Crystal  Symmetry  System  Method  Remark  Result
Mg2Zr2Cd  I4/mmm, No. 139  -  WC  -  ΔEf -0.07 eV/atom
Nb2PdSi2  Immm  -1.5% uniaxial strain along [100]  PET-OMat-S (machine-learned potential)  -  cell volume per atom 15.4 Å3/atom
B1 magnesia  -  under +3% shear between [001] and [110]  r2SCAN  -  lowest optical phonon frequency at Γ (imaginary shown as negative) 397.2 1/cm
BaRaTe6  P-4  -  HSEsol+SOC  doubtful: it includes the strain energy of another functional's geometry  energy of mixing ΔE_mix (reference states: RaTe3 and BaTe3, both in space group P-421m) 0.259 meV atom⁻¹
SnSb2O6  C2/c  -  optB88-vdW  doubtful: it includes the strain energy of another functional's geometry  ΔEf -1.52 eV/atom
Zn2AlBiO6  R3, No. 146  -  MACE-MPA-0 (machine-learned potential)  -  bulk modulus K 147 GPa
ZrCuPdAu  Pmmm  -  r2SCAN  -  ΔEf -0.28 eV/atom
MgZn2Se2Te  Imm2  -  optB88-vdW+U  -  cell volume per atom 26.2 Å3/atom
CoPt3O6  Cmmm  -  MS1  not the ground state  highest spin moment of any atom 2.712 Bohr magnetons
L12 HfPt3  -  -  PBEsol  -  N(E) within ~0.2 eV of EF 0.065 states/eV per atom
LuPb  Cmcm, No. 63  -  HISS  without LO-TO splitting  highest Γ-point phonon frequency 129 1/cm
In2Al3As3Bi2  Imm2, No. 44  -  EV93  -  N(E) within ~0.2 eV of EF 0.059 states/eV per atom
Os2B3  P6_3/mmc, No. 194  -  PET-OMat-S (machine-learned potential)  -  ΔEf -0.24 eV/atom
Cs2Cd2SnTe4  C2/m  -  LDA  -  hole effective mass mh* harmonically averaged over directions 0.721 mₑ
Y2Au3Zn  R-3m, No. 166  -  PBEsol  without LO-TO splitting  highest Γ-point phonon frequency 208 1/cm
NbVMo2Se8  Pmm2, No. 25  -  r2SCAN  -  N(E) within ~0.4 eV of EF 0.407 states/eV per atom; spin polarization ratio near the Fermi energy -19.07 %; highest spin moment of any atom 0.924 Bohr magnetons
ordered Sn0.25Si0.25Ge0.5  C2/m, No. 12  -  LDA  doubtful: it includes the strain energy of another functional's geometry  ΔEf 0.06 eV/atom
K5AuBr4  C2/m, No. 12  -  r2SCAN  -  εs 5.1
TaAgCu4  F-43m, No. 216  -  r2SCAN  -  cell volume per atom 13.2 Å3/atom
NbCoNiAl  F-43m, No. 216  -  PBEsol  -  N(E) within ~0.2 eV of EF 0.995 states/eV per atom; mean Fermi speed 2.135 10⁵ m/s; spin polarization ratio near the Fermi energy -22.90 %; G_Hill 48.70 GPa; E_VRH 135.3 GPa; c11 230.6 GPa
Ga4AlP4As  Imm2, No. 44  -  PBEsol+SOC  -  ΔEf -0.42 eV/atom
ScZrInGa  P4mm, No. 99  -  HSE06  -  calculated band gap 0.00 eV
AlTe  R3m  at 3 GPa  r²SCAN+D3(BJ)  -  dilatation ΔV/V -8.776 %
sodium hydrogen selenide  Amm2, No. 38  -  LDA  -  electron effective mass m* 0.34 mₑ